Simulation summary

Crystal & Case & Method & Remark & Final count N$_{broken}$ of broken slab bonds \\
\hline
Si(100)-(2×1), with one Cl on each dimer atom, after 3.4 exchanges per nm² of Cl for F & one impact of a neutral 25 eV Ar atom, incident along the normal, on a line that passes 1.55 Å from F 1.5 Å above the top and 1.89 Å from Si at the top, slab at 0 K & r2SCAN molecular dynamics & not checked against measurements; one trajectory, not a mean & 0.00 \\